DFT results

Compound  Symmetry  Method  Result
orthorhombic Ga<sub>2</sub>Pd<sub>2</sub>Sr<sub>3</sub>  Pbcm, orthorhombic  r2SCAN meta-GGA  plasma frequency 1.99 eV; rms Fermi velocity 2.57 ×10⁵ m/s; resistivity times mean free path 36.1 ×10⁻¹⁶ Ω m²; lowest plasma frequency 1.36 eV; highest plasma frequency 2.56 eV; resistivity times mean free path along best axis 25.1 ×10⁻¹⁶ Ω m²
orthorhombic Zn<sub>9</sub>Pt<sub>2</sub>Y<sub>3</sub>  Immm, orthorhombic  r2SCAN meta-GGA  formation energy -0.58 eV/atom
monoclinic ordered FeAs<sub>1.5</sub>P<sub>0.5</sub>  Pm, monoclinic  r2SCAN meta-GGA  nearest neighbours (Fe–P) 2.26 Å; nearest neighbours (Fe–As) 2.33 Å
HfZnGe  P4/nmm  r2SCAN meta-GGA  nearest neighbours (Zn–Ge) 2.65 Å; nearest neighbours (Hf–Ge) 2.71 Å
tetragonal In<sub>2</sub>Ni<sub>9</sub>Dy  P4/mbm, tetragonal  r2SCAN meta-GGA  mean Bader basin volume (Dy) 15.6 Å³; mean Bader basin volume (Ni) 12.5 Å³; mean Bader basin volume (In) 16.1 Å³
cubic HgCsBr<sub>3</sub>  Pm-3m, cubic  r2SCAN+rVV10  interband ε2 (0.5 eV) 0.02; interband ε2 (0.75 eV) 0.07; interband ε2 (1 eV) 0.27; interband ε2 (1.25 eV) 1.5; interband ε2 (1.5 eV) 1.5; interband ε2 (2 eV) 1.5
triclinic Mn<sub>3</sub>Se<sub>4</sub>O<sub>12</sub>  P-1, triclinic  r2SCAN+U+rVV10  hole mass (at 2° from [1−11]) 3.5 m_e; hole mass (at 13° from b) 10 m_e; hole mass (at 22° from [1−1−1]) 25 m_e
rhombohedral BiLa<sub>3</sub>Cs<sub>4</sub>S<sub>8</sub>  R-3m, rhombohedral  r2SCAN+rVV10  energy above hull 2 meV/atom; cohesive energy 4.56 eV/atom; density 4.62 g/cm³; formation energy with spin-orbit coupling -1.857 eV/atom